Computed values

crystal, symmetry, system, theory, remark, result
orthorhombic SiOSe, No. 24, -, r²SCAN, -, optical dielectric constant calculated with r2SCAN 3.87
CsCu3O2, P-3m1, -, r2SCAN+U, -, bulk elastic modulus 22 GPa
rhombohedral Ni3GeO6, No. 146, "gap: HSE06, wavelength: 589, thickness: 500", "r2SCAN+U with independent particles and HSE06's gap, where absorption reaches 1 per μm", "by direct transitions alone, 0.07 eV above the indirect gap", absorption onset (α = 1 μm⁻¹) 2.21 eV
hexagonal hafnium titanium nitride (HfTiN2), No. 194, (10-12) slab, r²SCAN, -, E_vac − EF 3.86 eV
orthorhombic nickel palladium oxide (NiPd2O3), No. 66, -, r2SCAN+U, -, calculated minimum direct band gap 1.01 eV
orthorhombic Hf(CN2)2 (hafnium carbodiimide), No. 60, start: r²SCAN, G0W0@r2SCAN, -, "minimum direct gap from r²SCAN-based G₀W₀ 4.92 eV; ΔEg (direct minus fundamental, G0W0 from r²SCAN) 0.03 eV"
Te2Se, P31, -, r2SCAN+rVV10, -, volume per atom 32.0 Å3/atom
GeV2O6, C2/m, -, r2SCAN+U, -, elastic shear modulus 91 GPa; E 235 GPa
gillespite I (BaFeSi4O10), -, -, r2SCAN+U, the magnetic order is undecided, maximum local magnetic moment 3.45 μ_B; net magnetization 0.20 T; energy gain of the FM state over the most stable alternative spin configuration 0.0 meV per magnetic atom
monoclinic cesium indium antimonide (CsInSb4), No. 5, temperature: 300, r2SCAN+rVV10, -, "r2SCAN-BTE phonon thermal conductivity at room temperature, maximised over all directions 1.29 W/(m K); mean κ_lat at room temperature with no phonon–isotope scattering (r2SCAN phonon BTE) 0.84 W/(m K); fractional four-phonon contribution to the inverse lifetime of heat-carrying phonons at room temperature from Boltzmann transport theory at the r2SCAN level 12.0 %; MFP below which phonons contribute 50% of κ_lat at room temperature (r²SCAN, BTE) 17.0 nm; lattice thermal conductivity along the a axis at room temperature from the Boltzmann transport equation with r2SCAN 1.29 W/(m K); lattice thermal conductivity along the b axis at room temperature (BTE, r2SCAN) 0.82 W/(m K)"
orthorhombic LaTaO4 (lanthanum tantalate), No. 36, -, r²SCAN, -, elastic shear modulus 71.7 GPa; E 184 GPa
HfSnO4, Pmmm, -, r²SCAN, -, "r2SCAN-BTE phonon thermal conductivity at room temperature, maximised over all directions 36.31 W/(m K)"
orthorhombic hafnium manganese cobalt antimonide (HfMn2Co3Sb3), No. 44, -, r²SCAN, -, magnetic moment per atom 0.67 μ_B/atom
hexagonal BeAlAsTe, No. 186, -, r²SCAN, -, theoretical density 4.33 g cm⁻³; decomposition energy (negative if stable) 25 meV atom⁻¹
trigonal intermetallic CoPd2Be15, No. 156, spin-orbit: if heavy, r²SCAN, -, "lowest principal value of ρe-ph at room temperature from r2SCAN with any correction for spin-orbit interaction 12.05 μΩ·cm; ρ_max/ρ_min over directions (r2SCAN, SOC-corrected where applicable) 1.29; phonon contribution to the resistivity at 77 K from Ziman's formula with the r2SCAN functional and any spin-orbit coupling (SOC) correction 0.55 μΩ·cm; phonon-limited (1/ρ)(dρ/dT) at room temperature 0.515 % per K; Drude momentum relaxation time of electrons at room temperature in r2SCAN, with any spin-orbit coupling correction included 29.5 fs; Drude plasma frequency from r2SCAN, SOC-corrected where applicable 3.57 eV"
Al2Ti2GeO9, C2/c, -, r²SCAN, -, magnetic moment per atom 0.00 μ_B/atom
tetragonal intermetallic Sc2IrPt, No. 123, spin-orbit: if heavy, "the bands' velocities (r2SCAN, with PBEsol's spin-orbit correction)", -, "Drude plasma frequency from r2SCAN, SOC-corrected where applicable 5.54 eV"
hexagonal barium carbide (BaC6), No. 194, -, r²SCAN, -, formation enthalpy -0.14 eV atom⁻¹
rhombohedral indium molybdenum oxide (InMoO2), No. 166, -, r2SCAN+U, -, calculated band gap 0.00 eV
hexagonal ErHPo, No. 187, -, r²SCAN, -, e-ph coupling parameter for 0.1 doped holes per atom using the r²SCAN functional 1.10; logarithmic average phonon frequency ω_log at 0.1 holes per atom in r2SCAN 10.2 meV; r2SCAN superconducting transition temperature from anisotropic theory with 0.1 holes per atom 10.5 K; r2SCAN-calculated critical temperature for superconductivity at a hole doping level of 0.1 per atom 8.6 K
orthorhombic strontium nickel oxide (SrNiO2), No. 63, -, r2SCAN+U, -, magnetic moment per atom 0.00 μ_B/atom
tetragonal BaLa2NbN4F, No. 140, -, r²SCAN, -, formation enthalpy -1.92 eV atom⁻¹
RbTlCdTe3, Cc, -, r2SCAN+rVV10, -, elastic shear modulus 6 GPa; E 17 GPa
trigonal yttrium indium nitride (YIn5N6), No. 157, "temperature: 300, grain: 50", "Boltzmann equation in PET-MAD, on a structure that the potential relaxed and DFT didn't", -, mean phonon thermal conductivity κph at room temperature and 50 nm grain size from the Boltzmann transport equation with a machine-learned interatomic potential 14.95 W/(m K)